First-principles data

1T-SnS$_2$-monolayer-supported Mg2 cluster, lowest form found, including any reaction with the surface / HSE06+D3(BJ)//r2SCAN+rVV10 (remark: the same calculation in r2SCAN+rVV10 missed its lab check; it reacts with the surface, and a lower structure may well be missing) / energy released per atom when isolated adatoms aggregate into the cluster (positive if exothermic): 0.20 eV / per-atom atomization energy of the supported cluster, to free atoms and the bare surface: 2.57 eV
adsorbate-free Ge(100) with buckled Ge-Ge dimers in a p(2×2) arrangement, C atom (bonded to 3 H and N; one of 8 alike) of intact adsorbed Ti(NMe2)4, coverage 0.78 per nm² / r2SCAN+rVV10 / shortest C–H bond length: 1.09 Å / longest C–H bond length: 1.10 Å / carbon–nitrogen bond length: 1.45 Å / z − z(top heavy atom of the adsorbate-free surface): 2.8 Å
gas-phase protolysis MoO2(acac)2 + HN(CH3)2 → MoO2(N(CH3)2)(acac) + Hacac, Hacac: acetylacetone (enol), acac: acetylacetonate / PBE0-D3(BJ)//ωB97X-D3(BJ) (remark: the same calculation in ωB97M-V missed its lab check on activation energies; the saddle lies below the separated products) / enthalpic barrier at 298 K from infinitely separated reactants along the singlet reaction path: 7.6 kJ mol⁻¹
a-InGaZnO (In:Ga:Zn = 3:1:1), O atom (bonded to 1 In, 1 Ga and 1 Zn; 3.92 Å from the defect) at an O vacancy holding one H (charge -1; as H on metal; the missing O was bonded to 2 In and 2 Zn; nearest metals Zn at 1.7 Å, Zn at 1.9 Å, In at 2.4 Å, Zn at 2.5 Å and Ga at 3.2 Å) / r2SCAN meta-GGA (remark: not checked against measurements; a learned potential made the glass; it may ionize in a larger cell; metals trap two of the electrons, and in HSE06 such forms are almost never as stable as charge +1; includes a lasting rearrangement of the glass; without the cell's charged background, about 0.2 eV higher per unit of positive charge; with the core hole its sign may differ) / initial-state O 1s core-level shift (CLS) from the mean O binding energy in the defect-free film: 0.17 eV / initial-state O 1s core-level binding energy shift relative to the same atom in the defect-free structure: -0.21 eV
molybdenum (Mo) [Im-3m, No. 229], Mn_Mo-H_i pair, 108-site supercell, 1.75 Å apart, sharing 2 host neighbours, H beside 3 Mo / r2SCAN meta-GGA (remark: the functionals find different magnetic states; this functional magnetizes the host in some of these cells, perhaps spuriously) / local magnetic moment on Mn: 3.38 Bohr magnetons / local magnetic moment on H: 0.01 Bohr magnetons
amorphous Ga$_2$O$_3$ (a-Ga$_2$O$_3$), O atom (bonded to 3 Ga; 2.73 Å from the defect) at an O vacancy holding one H (charge +1; as H on metal; the missing O was bonded to 3 Ga; nearest metals Ga at 1.6 Å, Ga at 2.8 Å, Ga at 3.0 Å, Ga at 3.1 Å and Ga at 3.3 Å) / r2SCAN meta-GGA (remark: such values missed their lab check; a learned potential made the glass) / ¹⁷O NMR quadrupolar coupling parameter C_Q: 5.05 MHz / asymmetry parameter η of the electric field gradient tensor: 0.54
magnesium oxide (MgO), Mn at the Mg position, charge 0, spin 5/2, about Oh symmetry, nucleus: Mn with 6 O at 2.16 Å, part of the defect and with the most spin / HSE06 hybrid DFT (remark: transition-metal guests' couplings missed their lab check; the orbital term is left out, and may be large) / ⁵⁵Mn principal hyperfine coupling constant of smallest magnitude: -156 MHz / principal value of A(⁵⁵Mn) with the second-largest magnitude: -156 MHz / largest-magnitude principal value of the ⁵⁵Mn hyperfine tensor: -156 MHz / core-polarization contribution to the ⁵⁵Mn isotropic hyperfine constant: -234 MHz
polar orthorhombic (Pca21) HfO$_2$ with Sr on 6.25% of the cation sites and compensating vacancies on 3.12% of the O sites, (001) film at -2% biaxial strain, one quasi-random Hf30Sr2O62 cell, uniform polarization reversal with the polar and spacer layers swapping roles / r2SCAN+rVV10 / average anion displacement relative to the cations: 0.539 Å / effective charge of an anion over its travel: -2.03 e
AlN(10-10) with 1 ML of NH$_2$ on Al and 1 ML of H on N (1 ML = one per top-layer atom of that element), Si atom (bonded to 2 H and 2 Cl, and to 2 N of the surface) of intact adsorbed SiH2Cl2, coverage 1.08 per nm² / r2SCAN on r2SCAN+rVV10 geometries (remark: partly dissociated, with a bond stretched by over 18%) / initial-state Bader charge of Si (no core hole): 2.81 e / net Bader charge of the core-ionized silicon atom, core-hole charge included: 2.18 e / increase in the adsorbate's Bader electron population with the core hole (an overestimate of the charge transfer): 0.47
tetragonal BaTiO3 [P4mm], K on Ti's site, in the growth that favours it most, with chemical potentials relative to the elements of -1.89 eV for K and -8.88 eV for Ti / r2SCAN with HSE06 band edges (remark: the perfect host is probably unstable at 0 K; not checked against measurements) / formation energy at the VBM for charge state +1: 3.59 eV / formation energy at the VBM for charge state -1: 5.40 eV / formation energy at the VBM for charge state -3: 7.10 eV / midgap formation energy: 2.14 eV
monoclinic hafnium oxide, Ni at an interstitial site, net spin 0 μB at charge +2 and 1 μB at charge +1 / HISS + one-dimensional multiphonon theory with HSE06 coupling (remark: a lower electronic state was found; the host also self-traps holes; such values missed their lab check badly, and real capture can be far faster) / direct nonradiative multiphonon hole capture cross section at T = 300 K, initial charge state +1: 1.5e-23 cm²
amorphous In-Ga-Zn oxide (In:Ga:Zn = 4:1:1), In atom (bonded to 4 O; to 5 O without the defect; 2.69 Å from the defect) at an O vacancy holding one H (charge +1; as H on metal; the missing O was bonded to 2 In, 1 Ga and 1 Zn; nearest metals Ga at 1.9 Å, In at 2.3 Å, Zn at 2.5 Å, In at 2.7 Å and In at 3.9 Å) / r2SCAN meta-GGA (remark: such values missed their lab check, which had only other elements; a learned potential made the glass) / nuclear quadrupole interaction constant C_Q(¹¹⁵In): 278 MHz / asymmetry parameter η of the electric field gradient tensor: 0.73